GdSF (space group P4/nmm) by r²SCAN -> hull distance 0.0 meV/atom, atomisation energy per atom 5.93 eV per atom, density 6.86 g cm⁻³ [experiment: density = 6.85 g/cm³ (tetragonal PbFCl type, X-ray density)]
SrBON (space group No. 14) by r²SCAN -> hull distance 0.0 meV/atom, atomisation energy per atom 6.08 eV per atom, density 4.17 g cm⁻³